First-principles data

At the r2SCAN+rVV10 level, an O atom (in ClMoO2; bonded to Mo; one of 2 alike) of the adsorbed product of the step Si-H* + MoO2Cl2 → Si-MoO2Cl* + HCl on Si(110), with one H on each top Si atom (coverage 0.80 per nm²) (remark: the product may have lower forms) shows a length of the O–Mo bond of 1.68 Å and a height above the topmost non-hydrogen atom of the adsorbate-free surface of 2.9 Å.